{"formula": "the reaction CHCHCHC* → CCHCHC* + H* on Rh(211)", "xc": "harmonic transition-state theory on r2SCAN+rVV10//rev-vdW-DF2", "remark": "the same calculation in rev-vdW-DF2 missed its lab check on barriers; the slab's lower magnetic state isn't used", "log10 of the forward rate constant in s⁻¹ (200 °C)": 6.4, "log10 of the forward rate constant in s⁻¹ (300 °C)": 7.6, "log10 of the forward rate constant in s⁻¹ (400 °C)": 8.5, "log10 of the backward rate constant in s⁻¹ (300 °C, per site at unit coverages)": 4.6}
{"formula": "(CH3)3CN* + O* → CH3C(CH2)(CH3)N* + OH* on W(110)", "xc": "harmonic transition-state theory on optB88-vdW//rev-vdW-DF2", "remark": "the same calculation in rev-vdW-DF2 missed its lab check on barriers", "log10 of the forward rate constant in s⁻¹ (200 °C, per site at unit coverages)": -4.7, "log10 of the forward rate constant in s⁻¹ (300 °C, per site at unit coverages)": -1.7, "log10 of the forward rate constant in s⁻¹ (400 °C, per site at unit coverages)": 0.3, "log10 of the backward rate constant in s⁻¹ (300 °C, per site at unit coverages)": 8.1}
{"formula": "SiClF2* → SiClF* + F* on the Ni/Si-terminated NiSi(010) surface (lattice parameters b < a < c)", "xc": "harmonic transition-state theory on r2SCAN+rVV10//rev-vdW-DF2", "remark": "the same calculation in rev-vdW-DF2 missed its lab check on barriers", "log10 of the forward rate constant in s⁻¹ (200 °C)": 7.9, "log10 of the forward rate constant in s⁻¹ (300 °C)": 8.8, "log10 of the forward rate constant in s⁻¹ (400 °C)": 9.4, "log10 of the backward rate constant in s⁻¹ (300 °C, per site at unit coverages)": 3.2}
{"formula": "the reaction CHCCHC* → 2 CHC* on Ru(10-11)", "xc": "harmonic transition-state theory on optB88-vdW//rev-vdW-DF2", "remark": "the same calculation in rev-vdW-DF2 missed its lab check on barriers", "log10 of the forward rate constant in s⁻¹ (200 °C)": 4.3, "log10 of the forward rate constant in s⁻¹ (300 °C)": 6.0, "log10 of the forward rate constant in s⁻¹ (400 °C)": 7.2, "log10 of the backward rate constant in s⁻¹ (300 °C, per site at unit coverages)": 3.2}
{"formula": "oxygen atom transfer from the adsorbed CH(O)CHCHCHCH ring to the Co(0001) surface to leave adsorbed Cp", "xc": "harmonic transition-state theory on rev-vdW-DF2", "remark": "this method missed its lab check on barriers", "log10 of the forward rate constant in s⁻¹ (200 °C)": 9.5, "log10 of the forward rate constant in s⁻¹ (300 °C)": 10.2, "log10 of the forward rate constant in s⁻¹ (400 °C)": 10.7, "log10 of the backward rate constant in s⁻¹ (300 °C, per site at unit coverages)": -0.5}
{"formula": "loss of one H atom from adsorbed CH3OH to the surface, forming CH2OH* and H*, on Al-terminated RuAl(100)", "xc": "harmonic transition-state theory on rev-vdW-DF2", "remark": "this method missed its lab check on barriers", "log10 of the forward rate constant in s⁻¹ (200 °C)": -1.6, "log10 of the forward rate constant in s⁻¹ (300 °C)": 0.8, "log10 of the forward rate constant in s⁻¹ (400 °C)": 2.5, "log10 of the backward rate constant in s⁻¹ (300 °C, per site at unit coverages)": -0.1, "log10 of the reaction probability per collision from the gas (300 °C)": -9.1}
{"formula": "the reaction HCO* → CH* + O* on Mo(321)", "xc": "harmonic transition-state theory on rev-vdW-DF2", "remark": "this method missed its lab check on barriers", "log10 of the forward rate constant in s⁻¹ (200 °C)": 10.9, "log10 of the forward rate constant in s⁻¹ (300 °C)": 11.3, "log10 of the forward rate constant in s⁻¹ (400 °C)": 11.5, "log10 of the backward rate constant in s⁻¹ (300 °C, per site at unit coverages)": -3.3}
{"formula": "reaction Ta((CH3)3CN)(NH3)* → Ta((CH3)3CN)* + NH3* on N-terminated ε-TaN(10-11)", "xc": "harmonic transition-state theory on optB88-vdW//rev-vdW-DF2", "remark": "the same calculation in rev-vdW-DF2 missed its lab check on barriers; the barrier may be too low, as DFT didn't follow the whole path", "log10 of the forward rate constant in s⁻¹ (200 °C)": 6.8, "log10 of the forward rate constant in s⁻¹ (300 °C)": 7.9, "log10 of the forward rate constant in s⁻¹ (400 °C)": 8.7, "log10 of the backward rate constant in s⁻¹ (300 °C, per site at unit coverages)": 5.6}
{"formula": "bond scission in SiI3CH3* yielding SiI2CH3* + I* on hexagonal MoSi2(10-11) terminated by Si atoms", "xc": "harmonic transition-state theory on RPBE//rev-vdW-DF2", "remark": "the surface itself rearranges; the reactant is unbound in this method, so this means little", "log10 of the forward rate constant in s⁻¹ (200 °C)": 5.9, "log10 of the forward rate constant in s⁻¹ (300 °C)": 7.1, "log10 of the forward rate constant in s⁻¹ (400 °C)": 7.9}
{"formula": "reaction Mo(N(CH3)2)3(NH)* + H* → Mo(N(CH3)2)2(NH)* + HN(CH3)2* on Mo/N-terminated β-Mo2N(001)", "xc": "harmonic transition-state theory on rev-vdW-DF2", "remark": "this method missed its lab check on barriers; the saddle is only one stage's, and another may be higher; DFT didn't follow the whole path", "log10 of the forward rate constant in s⁻¹ (200 °C, per site at unit coverages)": -2.7, "log10 of the forward rate constant in s⁻¹ (300 °C, per site at unit coverages)": -0.1, "log10 of the forward rate constant in s⁻¹ (400 °C, per site at unit coverages)": 1.7, "log10 of the backward rate constant in s⁻¹ (300 °C, per site at unit coverages)": 3.3}
{"formula": "H-elimination step cyclo[C(CH2)CHCHCHCH]* → cyclo[C(CH)CHCHCHCH]* + H* on an Ir(111) slab", "xc": "harmonic transition-state theory on RPBE//rev-vdW-DF2", "log10 of the forward rate constant in s⁻¹ (200 °C)": 1.7, "log10 of the forward rate constant in s⁻¹ (300 °C)": 3.7, "log10 of the forward rate constant in s⁻¹ (400 °C)": 5.1, "log10 of the backward rate constant in s⁻¹ (300 °C, per site at unit coverages)": 8.5, "log10 of the reaction probability per collision from the gas (300 °C)": 0.0}
{"formula": "loss of one Br atom from adsorbed AlH(CH3)2Br to the surface, forming AlH(CH3)2* and Br*, on Al-terminated Al3Ti(110)", "xc": "harmonic transition-state theory on RPBE//rev-vdW-DF2", "log10 of the forward rate constant in s⁻¹ (200 °C)": 11.4, "log10 of the forward rate constant in s⁻¹ (300 °C)": 11.7, "log10 of the forward rate constant in s⁻¹ (400 °C)": 11.9, "log10 of the backward rate constant in s⁻¹ (300 °C, per site at unit coverages)": 10.1}
{"formula": "the reaction CO* → C* + O* on Al-terminated θ-CuAl2(001) precovered with 10.9 O per nm²", "case": "1.46 nm² cell", "xc": "harmonic transition-state theory on optB88-vdW//rev-vdW-DF2", "remark": "the same calculation in rev-vdW-DF2 missed its lab check on clean surfaces' barriers; the surface itself rearranges; the layer rearranges into a higher form than its reference, and a lower one may exist; an adsorbed state may be short-lived; the layer has a lower arrangement that the search missed; the saddle has no imaginary mode on a rigid slab; may include a further rebuilding of the surface; the saddle is mainly another motion than the bond's breaking", "log10 of the forward rate constant in s⁻¹ (200 °C)": 5.5, "log10 of the forward rate constant in s⁻¹ (300 °C)": 6.7, "log10 of the forward rate constant in s⁻¹ (400 °C)": 7.6}
{"formula": "CHC_ad → C2_ad + H_ad on PtSi (011) (Si-terminated, axes b < a < c)", "xc": "harmonic transition-state theory on rev-vdW-DF2", "remark": "this method missed its lab check on barriers", "log10 of the forward rate constant in s⁻¹ (200 °C)": -7.4, "log10 of the forward rate constant in s⁻¹ (300 °C)": -4.0, "log10 of the forward rate constant in s⁻¹ (400 °C)": -1.5, "log10 of the backward rate constant in s⁻¹ (300 °C, per site at unit coverages)": 3.9}
{"formula": "the reaction CH3Br* → CH3* + Br* on Si-terminated NbSi2(10-12)", "xc": "harmonic transition-state theory on RPBE//rev-vdW-DF2", "log10 of the forward rate constant in s⁻¹ (200 °C)": 5.3, "log10 of the forward rate constant in s⁻¹ (300 °C)": 6.7, "log10 of the forward rate constant in s⁻¹ (400 °C)": 7.7, "log10 of the backward rate constant in s⁻¹ (300 °C, per site at unit coverages)": -7.4, "log10 of the reaction probability per collision from the gas (300 °C)": -9.5}
{"formula": "the reaction Si2H6* → 2 SiH3* on Si-terminated NiSi2(111)", "xc": "harmonic transition-state theory on r2SCAN+rVV10//rev-vdW-DF2", "remark": "the same calculation in rev-vdW-DF2 missed its lab check on barriers; a lower path, on which other bonds change too, may exist", "log10 of the forward rate constant in s⁻¹ (200 °C)": 3.0, "log10 of the forward rate constant in s⁻¹ (300 °C)": 4.6, "log10 of the forward rate constant in s⁻¹ (400 °C)": 5.6, "log10 of the backward rate constant in s⁻¹ (300 °C, per site at unit coverages)": -6.4, "log10 of the reaction probability per collision from the gas (300 °C)": -7.8}
{"formula": "scission of chemisorbed SiH2CH3 into adsorbed SiHCH3 and adsorbed H on CsCl-type RuSi(110) with Ru/Si termination", "xc": "harmonic transition-state theory on rev-vdW-DF2", "remark": "this method missed its lab check on barriers", "log10 of the forward rate constant in s⁻¹ (200 °C)": 8.3, "log10 of the forward rate constant in s⁻¹ (300 °C)": 9.2, "log10 of the forward rate constant in s⁻¹ (400 °C)": 9.9, "log10 of the backward rate constant in s⁻¹ (300 °C, per site at unit coverages)": 10.3}
{"formula": "loss of one Cl atom from adsorbed SiCl3CH3 to the surface, forming SiCl2CH3* and Cl*, on Si-terminated Mo3Si(110)", "xc": "harmonic transition-state theory on rev-vdW-DF2", "remark": "this method missed its lab check on barriers", "log10 of the forward rate constant in s⁻¹ (200 °C)": 8.4, "log10 of the forward rate constant in s⁻¹ (300 °C)": 9.0, "log10 of the forward rate constant in s⁻¹ (400 °C)": 9.4, "log10 of the backward rate constant in s⁻¹ (300 °C, per site at unit coverages)": 1.5, "log10 of the reaction probability per collision from the gas (300 °C)": -3.3}
{"formula": "scission of surface-bound CHCHCHC into surface-bound CHCHC and CH on the Al/Sc termination of Al3Sc(111)", "xc": "harmonic transition-state theory on rev-vdW-DF2", "remark": "this method missed its lab check on barriers; a much lower path may exist", "log10 of the forward rate constant in s⁻¹ (200 °C)": -1.3, "log10 of the forward rate constant in s⁻¹ (300 °C)": 1.2, "log10 of the forward rate constant in s⁻¹ (400 °C)": 3.0, "log10 of the backward rate constant in s⁻¹ (300 °C, per site at unit coverages)": 5.5}
{"formula": "elementary step CH3CH2OH* + * → CH3CH2O* + H* on Cu(111)", "xc": "harmonic transition-state theory on RPBE//rev-vdW-DF2", "remark": "the reactant is unbound in this method, so this means little", "log10 of the forward rate constant in s⁻¹ (200 °C)": 0.8, "log10 of the forward rate constant in s⁻¹ (300 °C)": 2.9, "log10 of the forward rate constant in s⁻¹ (400 °C)": 4.4}
{"formula": "the reaction SiF* → F* + Si* on Si-terminated C49-TiSi2(021) (axes a < c < b)", "xc": "harmonic transition-state theory on r2SCAN+rVV10//rev-vdW-DF2", "remark": "the same calculation in rev-vdW-DF2 missed its lab check on barriers; the surface itself rearranges", "log10 of the forward rate constant in s⁻¹ (200 °C)": -1.3, "log10 of the forward rate constant in s⁻¹ (300 °C)": 1.2, "log10 of the forward rate constant in s⁻¹ (400 °C)": 2.9, "log10 of the backward rate constant in s⁻¹ (300 °C, per site at unit coverages)": 2.7}
{"formula": "dissociation of adsorbed CH2 into adsorbed CH and H on the Al/Co-terminated CoAl(110) surface", "xc": "harmonic transition-state theory on RPBE//rev-vdW-DF2", "log10 of the forward rate constant in s⁻¹ (200 °C)": 12.8, "log10 of the forward rate constant in s⁻¹ (300 °C)": 12.8, "log10 of the forward rate constant in s⁻¹ (400 °C)": 12.9, "log10 of the backward rate constant in s⁻¹ (300 °C, per site at unit coverages)": 7.1}
{"formula": "the reaction NiI2* → NiI* + I* on Al/Ni-terminated NiAl(110)", "xc": "harmonic transition-state theory on RPBE//rev-vdW-DF2", "log10 of the forward rate constant in s⁻¹ (200 °C)": 7.6, "log10 of the forward rate constant in s⁻¹ (300 °C)": 8.5, "log10 of the forward rate constant in s⁻¹ (400 °C)": 9.1, "log10 of the backward rate constant in s⁻¹ (300 °C, per site at unit coverages)": 10.7}
{"formula": "the reaction Ir(Me-amd)(CO)* → Ir(Me-amd)* + CO* on Si-terminated IrSi(011) (axes b < a < c)", "case": "Me-amd: N,N'-dimethylacetamidinate", "xc": "harmonic transition-state theory on r2SCAN+rVV10//rev-vdW-DF2", "remark": "the same calculation in rev-vdW-DF2 missed its lab check on barriers", "log10 of the forward rate constant in s⁻¹ (200 °C)": -2.7, "log10 of the forward rate constant in s⁻¹ (300 °C)": 0.0, "log10 of the forward rate constant in s⁻¹ (400 °C)": 1.9, "log10 of the backward rate constant in s⁻¹ (300 °C, per site at unit coverages)": 6.3}
{"formula": "the reaction Ti(N(CH3)2)2NCl* → Ti(N(CH3)2)2Cl* + N* on N/Ti-terminated TiN(100)", "xc": "harmonic transition-state theory on rev-vdW-DF2", "remark": "this method missed its lab check on barriers", "log10 of the forward rate constant in s⁻¹ (200 °C)": -17.0, "log10 of the forward rate constant in s⁻¹ (300 °C)": -11.7, "log10 of the forward rate constant in s⁻¹ (400 °C)": -7.9, "log10 of the backward rate constant in s⁻¹ (300 °C, per site at unit coverages)": 10.6}
{"formula": "the reaction CH3OH* → CH2OH* + H* on Si-terminated CoSi2(111)", "xc": "harmonic transition-state theory on r2SCAN+rVV10//rev-vdW-DF2", "remark": "the same calculation in rev-vdW-DF2 missed its lab check on barriers", "log10 of the forward rate constant in s⁻¹ (200 °C)": -0.2, "log10 of the forward rate constant in s⁻¹ (300 °C)": 1.9, "log10 of the forward rate constant in s⁻¹ (400 °C)": 3.3, "log10 of the backward rate constant in s⁻¹ (300 °C, per site at unit coverages)": 1.9, "log10 of the reaction probability per collision from the gas (300 °C)": -8.5}
{"formula": "reaction Ta(N(CH3)2)5* + H* → Ta(N(CH3)2)4* + HN(CH3)2* on Al-terminated Al3Ta(110)", "xc": "harmonic transition-state theory on rev-vdW-DF2", "remark": "this method missed its lab check on barriers; the saddle is only one stage's, and another may be higher; a lower minimum lies just before the saddle; DFT didn't follow the whole path", "log10 of the forward rate constant in s⁻¹ (200 °C, per site at unit coverages)": 3.7, "log10 of the forward rate constant in s⁻¹ (300 °C, per site at unit coverages)": 5.2, "log10 of the forward rate constant in s⁻¹ (400 °C, per site at unit coverages)": 6.3}
{"formula": "the reaction CH3CH* + O* → CH3C* + OH* on Ni(111)", "xc": "harmonic transition-state theory on r2SCAN+rVV10//rev-vdW-DF2", "remark": "the same calculation in rev-vdW-DF2 missed its lab check on barriers", "log10 of the forward rate constant in s⁻¹ (200 °C, per site at unit coverages)": 2.4, "log10 of the forward rate constant in s⁻¹ (300 °C, per site at unit coverages)": 4.4, "log10 of the forward rate constant in s⁻¹ (400 °C, per site at unit coverages)": 5.7, "log10 of the backward rate constant in s⁻¹ (300 °C, per site at unit coverages)": -0.2}